Calculated properties

Crystal & Space group & Theory & Theoretical band gap E$_{g}$ [eV] \\
\hline
HgZn2In4Se9 & P1 & hybrid DFT (HSE06) & 1.64 \\
CuBeTiPN$_{4}$ & I-4 & hybrid DFT (HSE06) & 2.71 \\
P$_{4}$S$_{5}$ (tetraphosphorus pentasulfide) & P2$_{1}$ & hybrid DFT (HSE06) & 3.18 \\
BaSnMoO$_{6}$ & P-1 & DFT (r2SCAN) & 3.02 \\